Relaxed structures from a DFT study of O2 adsorbed on bare GaSb(110)

They can include metastable forms and reference structures, such as a clean host or a free molecule. Learned potentials proposed many of the starting structures, and made any amorphous part.

A slab (30 Ga, 2 O and 30 Sb atoms), relaxed in r2SCAN+rVV10 with the first 24 atoms held:
62
Lattice="12.9496 0 0 0 12.209 0 0 0 26" pbc="T T F"
Sb 2.157 4.775 5.002
Sb 6.475 4.777 5
Sb 10.793 4.775 5.002
Sb 2.159 10.876 5
Sb 6.475 10.875 5.001
Sb 10.791 10.876 5
Ga 0 3.484 5.759
Ga 4.317 3.487 5.758
Ga 8.633 3.487 5.758
Ga 0 9.585 5.756
Ga 4.316 9.586 5.758
Ga 8.633 9.586 5.758
Sb 0 1.48 7.437
Sb 4.318 1.482 7.436
Sb 8.632 1.482 7.436
Ga 2.156 6.043 7.356
Ga 6.475 6.041 7.355
Ga 10.794 6.043 7.356
Sb 0 7.59 7.443
Sb 4.316 7.584 7.438
Sb 8.634 7.584 7.438
Ga 2.16 12.147 7.351
Ga 6.475 12.145 7.352
Ga 10.789 12.147 7.351
Sb 10.792 4.463 9.48
Ga 0.053 3.017 9.588
Ga 8.581 3.018 9.587
Sb 2.199 4.556 9.591
Sb 6.434 4.555 9.591
Ga 0.035 9.191 9.557
Ga 4.316 9.165 9.596
Ga 8.598 9.185 9.553
Sb 2.167 10.737 9.616
Sb 6.467 10.735 9.617
Sb 10.79 10.69 9.591
Ga 4.316 2.936 9.661
Ga 10.792 6.122 11.464
Sb 8.637 7.604 11.62
Sb 12.945 7.605 11.621
Ga 10.79 0.055 11.738
Sb 0.024 1.553 11.805
Sb 8.609 1.554 11.804
Ga 2.157 6.09 11.767
Ga 6.476 6.09 11.766
Sb 4.316 7.634 11.759
Sb 4.317 1.369 11.872
Ga 2.098 12.043 11.983
Ga 6.535 12.043 11.982
Ga 4.317 3.48 13.428
Ga 0.125 3.617 13.439
Ga 8.508 3.618 13.438
O 10.79 9.976 13.376
O 10.787 11.438 13.409
Ga 4.317 9.565 13.585
Ga 9.073 9 13.83
Ga 12.509 9.001 13.831
Sb 10.791 4.96 13.873
Sb 2.235 4.91 14.193
Sb 6.397 4.91 14.193
Sb 1.879 10.645 14.261
Sb 6.754 10.645 14.26
Sb 10.791 7.481 15.389

A slab (30 Ga and 30 Sb atoms), relaxed in r2SCAN+rVV10 with the first 24 atoms held:
60
Lattice="12.9496 0 0 0 12.209 0 0 0 26" pbc="T T F"
Sb 2.157 4.775 5.002
Sb 6.475 4.777 5
Sb 10.793 4.775 5.002
Sb 2.159 10.876 5
Sb 6.475 10.875 5.001
Sb 10.791 10.876 5
Ga 0 3.484 5.759
Ga 4.317 3.487 5.758
Ga 8.633 3.487 5.758
Ga 0 9.585 5.756
Ga 4.316 9.586 5.758
Ga 8.633 9.586 5.758
Sb 0 1.48 7.437
Sb 4.318 1.482 7.436
Sb 8.632 1.482 7.436
Ga 2.156 6.043 7.356
Ga 6.475 6.041 7.355
Ga 10.794 6.043 7.356
Sb 0 7.59 7.443
Sb 4.316 7.584 7.438
Sb 8.634 7.584 7.438
Ga 2.16 12.147 7.351
Ga 6.475 12.145 7.352
Ga 10.789 12.147 7.351
Sb 2.142 4.482 9.508
Ga 4.328 9.207 9.502
Ga 12.931 9.243 9.513
Ga 4.327 2.999 9.611
Ga 8.62 2.982 9.638
Sb 10.804 4.488 9.581
Sb 6.466 4.577 9.613
Ga 8.615 9.189 9.579
Sb 2.171 10.732 9.588
Sb 10.775 10.748 9.618
Sb 6.468 10.761 9.618
Ga 0.024 2.887 9.701
Ga 2.145 6.168 11.493
Sb 12.879 7.595 11.542
Sb 4.241 7.744 11.647
Ga 10.735 6.05 11.717
Sb 8.59 7.628 11.718
Sb 8.688 1.433 11.834
Sb 4.277 1.524 11.837
Ga 6.391 6.155 11.78
Sb 0.243 1.316 11.937
Ga 6.459 12.172 11.941
Ga 10.894 12.1 11.959
Ga 2.467 11.699 12.12
Ga 8.638 3.524 13.404
Ga 12.911 3.546 13.388
Ga 4.405 3.658 13.421
Ga 3.647 9.642 13.466
Ga 8.456 9.573 13.495
Ga 12.848 8.909 13.805
Sb 2.146 5.079 13.92
Sb 10.786 4.871 14.129
Sb 6.539 4.929 14.173
Sb 10.819 10.669 14.25
Sb 6.153 10.766 14.189
Sb 2.063 8.031 15.133
